First-principles data

Calculations on the aqueous oxidation of the Si-Si bond of Si(GeH3)2(OH)-SiH3 (a cluster model of SiGe) by HO2⁻ (3 further explicit waters, etchant at 1 mol/L, multistep oxidation) with r²SCAN-D4/SMD//B3LYP-D4 (remark: this method missed its lab check; the change with temperature is unreliable) yield a log₁₀(k_TST/s⁻¹) per bond (80 °C, [etchant] = 1 M) of 6.6.